stannite-type Cu₂CdSiTe₄ was studied in r2SCAN, where its formation energy equals -0.23 eV/atom.
Within r2SCAN, CoReN2 [P63/mmc] is found to have a formation energy of 0.07 eV/atom.
MgSc₇N₈ [Fm3̄m, No. 225] was studied in r2SCAN, where its formation energy equals -1.94 eV/atom.
Within r2SCAN, Nd₂Zr₃O₉ [P1̄, No. 2] is found to have a formation energy of -3.75 eV/atom.
VB₂O₄ [Pbcn, No. 60] was studied in r2SCAN+U, where its formation energy equals -2.44 eV/atom.
Within HSE06, orthorhombic perovskite LaGaO₃ is found to have a formation energy of -2.80 eV/atom.
Within r2SCAN+D3, Ba₂CdTaO₆ [Fm3̄m, No. 225] is found to have a formation energy of -2.70 eV/atom.
PbCN₂ [R3̄m, No. 166] was studied in optB86b-vdW, where its formation energy equals 0.08 eV/atom.
CoNi₆Cu [Fm3̄m, No. 225] was studied in r2SCAN, where its formation energy equals 0.03 eV/atom.
Within HSE06, Si₅C₂N₄ [P31m, No. 157] is found to have a formation energy of -0.83 eV/atom.
CsZnInTe₃ [C2/c, No. 15] was studied in r2SCAN, where its formation energy equals -0.81 eV/atom.
Within r2SCAN+rVV10, Ge(SeO₃)₂ [P3̄, No. 147] is found to have a formation energy of -1.07 eV/atom.
Within HSE06+D3, GaSBr [Pmn21] is found to have a formation energy of -0.88 eV/atom.
Bi₂Te₃ [R3̄m, No. 166] was studied in HSE06+D3, where its formation energy equals -0.26 eV/atom. Experimentally, Bi2Te3 (R-3m) has a formation enthalpy of -77.4 kJ/mol (298 K).
ZnAl₃SiN₅ [Cm, No. 8] was studied in r2SCAN, where its formation energy equals -1.30 eV/atom.
Within r2SCAN+rVV10, zinc-blende InBi is found to have a formation energy of -0.04 eV/atom.